Computed values

[HSE06 hybrid DFT] monoclinic HfO2 in P2_1/c, no. 14, In_Hf-Y_Hf associate, charge -1, spin 1/2, about C1 symmetry, nucleus: Hf with 7 O at 2.06 to 2.16 Å, 2.1 Å from the atom with the most spin (remark: this charge is never the stable one; the isotropic part lacks core polarization): ¹⁷⁷Hf Fermi contact hyperfine interaction = -21.5 MHz, ¹⁷⁷Hf dipolar HFC A_dip (A∥ = A_iso + 2A_dip) = -0.68 MHz